| Compound | Symmetry | System | Functional | Remark | Result |
|---|---|---|---|---|---|
| RbSbF3Br | P-1 | (010) surface, 6.8 Å film | SOGGA | - | electron affinity 2.10 eV |
| Ni2Si (dinickel silicide) | P-62m | (10-10) facet, 5.5 Å film | r2SCAN meta-GGA | - | average nearest-neighbor distance 2.304 Å; slab thickness between the outermost nuclei 3.982 Å; min. internuclear distance 2.286 Å |
| Al3ZnMg3 | P63/m | (10-10) facet, 13.7 Å film | GGA-PBEsol | - | specific surface energy 0.99 J/m² |
| AuLa3S6 | P-1 | - | HISS+SOC | - | effective mass of electrons 1.05 mₑ |
| Si5C | P-4m2 | - | r2SCAN meta-GGA | - | average DOS within approximately ±0.4 eV of the Fermi level 0.039 states/eV per atom |
| Tl3AsO4 (thallium(I) arsenate) | P63 | - | B3LYP | - | calculated VBM–CBM gap 3.95 eV |
| Ga4AgCa | C2/m | (110) facet, 5.1 Å film | HSE06 hybrid DFT | - | work function 3.62 eV |
| A15 Mo3Ge | Pm-3n | substitutional Ti on the Mo site (Ti_Mo), 1 in 24 | PET-OMat-S (machine-learned potential) | - | ΔE_sub -0.96 eV |
| Nb3TaCa3N8 | R-3m | neutral Ca-site vacancy (V_Ca), 30-atom cell | HSE06 hybrid DFT | - | average DOS within approximately ±0.4 eV of the Fermi level 0.183 states/eV per atom |
| Sc2SbSe | Pnma | (001) facet, 13.4 Å film | optB88-vdW | - | work function 2.55 eV |
| Ta5Si3 (pentatantalum trisilicide) | Fmmm | substitutional Sn on the Si site (Sn_Si) (site 1 of 3), 1 in 12 | HSE06 hybrid DFT | - | ΔE_sub 1.68 eV |
| Hf2MoZn2 | Cmmm | - | HSE06 hybrid DFT | - | calculated VBM–CBM gap 0.00 eV |
| BaVNiAs2 | I-4m2 | - | GGA-PBEsol | - | aggregate shear-wave velocity VS 2.430 km s⁻¹; ΘD (elastic) 295.7 K |
| Al2GaSc4N7 | Cm | substitutional Ti on the Sc site (Ti_Sc) (site 3 of 4), 1 in 12 | r2SCAN+SOC | doubtful: it includes the strain energy of another functional's geometry | ΔE_sub 0.70 eV |
| ZrGeO4 (zirconium germanate) | P4/nbm | - | GGA-PBEsol | - | effective mass of electrons 1.00 mₑ |
| NbTaPtS4Se2 | Cm | - | rVV10 | - | calculated VBM–CBM gap 0.00 eV |
| GeSiCSn | Cm | - | DFT-LDA | - | average DOS within approximately ±0.4 eV of the Fermi level 0.064 states/eV per atom |
| AgIrLa2 | R-3m | (11-20) facet, 4.2 Å film | r2SCAN+SOC | - | specific surface energy 0.89 J/m² |
| ZnRuSrP | P4/nmm | neutral Ru-site vacancy (V_Ru), 32-atom cell, from the pure elements | GGA-PBEsol | - | formation energy E_f 2.02 eV |
| Cu2Ca2Si | C2/c | (010) facet, 11.0 Å film | GGA-PBEsol | - | work function 3.20 eV |
| Ge5Sb3 | Pm-3m | - | PET-OMat-S (machine-learned potential) | - | ΘD (elastic) 190.7 K |
| PbRa2TeO6 | Fm-3m | (110) facet, 6.2 Å film | r2SCAN meta-GGA | - | specific surface energy 0.56 J/m² |
| CaAgAsO4 | I-4 | K substituting for Ca, 1 in 4 | MACE-MPA-0 (machine-learned potential) | - | ΔE_sub 3.48 eV |
| KC2N5H4O6 | P1 | - | rVV10 | - | enthalpy of formation -0.54 eV per atom |
| Cu3Rh3S8 | R-3m | substitutional P on the S site (P_S) (next to 1 Cu and 3 Rh), 12.5% P | r2SCAN+D3(BJ)-ATM | - | average DOS within approximately ±0.4 eV of the Fermi level 0.650 states/eV per atom |
| FeScC2 | P4/nmm | (100) facet, 8.3 Å film | r2SCAN meta-GGA | - | specific surface energy 1.94 J/m² |
| W4NbTa3 | Pmmm | - | r2SCAN meta-GGA | - | unit-cell edge length a 3.225 Å; b-axis lattice constant 4.565 Å; lattice constant c 9.127 Å |
| Ga2Ni9As | P4/mmm | neutral C in an interstitial position (C_i), 48-atom cell | r2SCAN meta-GGA | - | average DOS within approximately ±0.4 eV of the Fermi level 0.620 states/eV per atom; spin polarization ratio near the Fermi energy -16.17 %; net spin magnetisation per cell 3.305 μ_B; highest spin moment of any atom 0.269 μ_B |
| Pd2RhV2 | I4/mmm | (101) facet, 8.0 Å film | r2SCAN+D3(BJ) | doubtful: it includes the strain energy of another functional's geometry | specific surface energy 2.83 J/m² |
| Zn2PdZr2 | P4/mbm | - | GGA-PBEsol | - | average DOS within approximately ±0.4 eV of the Fermi level 0.793 states/eV per atom |
| RhV | Cmmm | (100) facet, 14.4 Å film | BEEF-vdW | - | work function 4.69 eV |
| Zn2PdY3 | P4/mmm | (110) facet, 9.9 Å film | GGA-PBEsol | - | average DOS within approximately ±0.2 eV of the Fermi level 0.835 states/eV per atom |